At the r2SCAN+U level, CoSb2O6 (P-31m) shows a net moment of 0.00 μB/atom.